Ca2MgAg2 (P4/mbm) was studied in r2SCAN meta-GGA, where its permittivity at 633 nm (ε1) equals -13 and its permittivity at 633 nm (ε2) equals 5.7.

Ca2NiRhZn (Imm2) was studied in r2SCAN meta-GGA, where its unscreened plasma energy of free electrons equals 4.18 eV, its least unscreened plasma energy over polarisations equals 3.47 eV, its lowest plasmon equals 7.51 eV, its plasmonic quality −ε1/ε2 at 633 nm equals 0.14, its sunlight absorbed by an opaque piece equals 44 % and its daylight through a 10 nm film equals 33 %.

Within r2SCAN meta-GGA, Nb₃RuB₇ (Cmcm, No. 63) is found to have a colour CIELAB (L*) of 83, a colour CIELAB (a*) of 0.00, a colour CIELAB (b*) of 6 and a colour CIELAB (C*) of 6.

YSc2PtAu2In3 (Amm2) was studied in r2SCAN meta-GGA, where its volume equals 21 Å³/atom.

Within r2SCAN meta-GGA, LaPt2CuGa (I-4m2) is found to have an interband ε2 (3 eV) of 13 and an interband ε2 (5 eV) of 6.0.

La₄Ni₁₃C₄ (Cmmm, No. 65) was studied in r2SCAN meta-GGA, where its states at the Fermi level per eV per atom of its element (La 5d) equals 0.24, its states at the Fermi level per eV per atom of its element (La 4f) equals 0.031, its states at the Fermi level per eV per atom of its element (Ni 3d) equals 0.51 and its states at the Fermi level per eV per atom of its element (C 2p) equals 0.27.

Sc₅AgGa₂ (I4/mcm, No. 140) was studied in r2SCAN meta-GGA, where its plasma frequency equals 1.61 eV, its rms Fermi velocity equals 1.52 ×10⁵ m/s, its resistivity times mean free path equals 32.2 ×10⁻¹⁶ Ω m², its lowest plasma frequency equals 1.43 eV, its highest plasma frequency equals 1.70 eV and its resistivity times mean free path along best axis equals 30.6 ×10⁻¹⁶ Ω m².

Ir₂PdZn₈ (Immm, No. 71) was studied in r2SCAN meta-GGA, where its mean Bader basin volume (Ir) equals 20.4 Å³, its mean Bader basin volume (Pd) equals 17.7 Å³ and its mean Bader basin volume (Zn) equals 12.4 Å³.

Na₁₄Cd₂O₉ (P3̄, No. 147) was studied in r2SCAN meta-GGA, where its field gradient Vzz (Cd) equals -1.01 ×10²¹ V/m² and its field gradient's asymmetry (Cd) equals 0.00.

Ca₂NbN₃ (C2/c, No. 15) was studied in r2SCAN meta-GGA, where its field gradient Vzz (Ca) equals -2.50 ×10²¹ V/m², its field gradient's asymmetry (Ca) equals 0.86, its quadrupole coupling size (Ca) equals 2.47 MHz, its highest NQR line (Ca) equals 0.486 MHz, its field gradient Vzz (Nb) equals 13.8 ×10²¹ V/m² and its field gradient's asymmetry (Nb) equals 0.08.

C16H8Ag2F6N2O4 (C2/c) was studied in r2SCAN+rVV10, where its elastic constant (C44) equals 10.0 GPa, its elastic constant (C55) equals 5.8 GPa, its elastic constant (C66) equals 8.1 GPa, its elastic constant (C15) equals 5.7 GPa, its elastic constant (C25) equals 1.1 GPa and its elastic constant (C35) equals 2.5 GPa.

Within r2SCAN meta-GGA, Sc₂Si₉B₃₆C (Cm, No. 8) is found to have a distance to the next valence band of 0.31 eV.

Within r2SCAN meta-GGA, NaHg₅ (Cmmm, No. 65) is found to have a theoretical band gap of 0.0 eV.

Ba₅V₅O₁₄ (C2, No. 5) was studied in r2SCAN+U, where its electron effective mass equals 9.60 m_e.

Y₂AgAu₄Al₃ (P4̄m2, No. 115) was studied in r2SCAN meta-GGA, where its permittivity at 633 nm (ε1) equals -12 and its permittivity at 633 nm (ε2) equals 8.8.

EuTl₃ (Pm3̄m, No. 221) was studied in r2SCAN meta-GGA, where its interband ε2 (0.5 eV) equals 103, its interband ε2 (0.75 eV) equals 78, its interband ε2 (1 eV) equals 46, its interband ε2 (1.25 eV) equals 30, its interband ε2 (1.5 eV) equals 20 and its interband ε2 (2 eV) equals 11.

Y₂NiIn₂Sn₄ (Cmmm, No. 65) was studied in r2SCAN meta-GGA, where its electrons per atom (filled shells, In 5p) equals 2.0, its band centre from the Fermi level (filled shells, In 5p) equals -3.29 eV, its electrons per atom (filled shells, Sn 5s) equals 1.4, its band centre from the Fermi level (filled shells, Sn 5s) equals -7.26 eV, its electrons per atom (filled shells, Sn 5p) equals 2.7 and its band centre from the Fermi level (filled shells, Sn 5p) equals -2.67 eV.

Within r2SCAN+rVV10, C₄H₁₄N₂O₆S₂Zn (C2/c, No. 15) is found to have a gap slope with pressure of 74.6 meV/GPa, a theoretical gap slope with log volume of -1.60 eV, a theoretical least direct gap slope with log volume of -1.85 eV and a hydrostatic bulk modulus of 21.5 GPa.

Within r2SCAN meta-GGA, Pd7InBi2Te2 (I4/mmm) is found to have an absorption of a small sphere in water (400 to 700 nm) of 21 μm²/μm³ and an absorption of a small sphere in water (700 to 1350 nm) of 3.7 μm²/μm³.

Within r2SCAN + SOC, Fr₂TlSbBr₆ (Fm3̄m, No. 225) is found to have a valence spin splitting of 0.00 meV, a valence spin splitting coefficient α of 0.00 eV Å, a conduction split off energy of 0.83 eV, a conduction spin splitting of 0.00 meV and a conduction spin splitting coefficient α of 0.00 eV Å.

Within HSE06 hybrid DFT, CeCoO3 (Cmcm) is found to have a theoretical least direct gap of 2.19 eV.

CuRuTaO₆ (P4₂nm, No. 102) was studied in r2SCAN meta-GGA, where its cohesive energy with spin-orbit coupling equals 5.58 eV/atom.

calcium hexafluorotitanate (CaTiF₆) (Fm3̄m, No. 225) was studied in HSE06 hybrid DFT, where its theoretical least direct gap equals 7.07 eV and its theoretical band gap with spin-orbit coupling equals 7.05 eV.

ordered Mg₀.₅Cd₀.₅SiAs₂ (I4̄, No. 82) was studied in r2SCAN meta-GGA, where its electron effective mass equals 0.32 m_e.